Computed values

crystal & system & functional & remark & log10 of the net rate per site in s⁻¹ at 150 °C, for this reaction in the absence of competing ones & log10 of the net rate per site in s⁻¹ at 250 °C, for this reaction in the absence of competing ones & log10 of the net rate per site in s⁻¹ at 350 °C, for this reaction in the absence of competing ones & log10 of the net rate per site in s⁻¹ at 450 °C, for this reaction in the absence of competing ones \\
\hline
amorphous HfO2 with 6.7 OH/nm² & reaction InCp → In* + C5H5* (InCp = (cyclopentadienyl)indium), at a gas pressure of 10 Pa, in a 1.19 nm² simulation cell & transition-state theory on rev-vdW-DF2//r2SCAN+rVV10 & this method missed its lab check on sticking probabilities; one patch of a glass that a learned potential made; the product can fall back, so it assumes a further step that takes 1 s; with estimated vibrations & -10.9 & -11.3 & -11.6 & -11.8 \\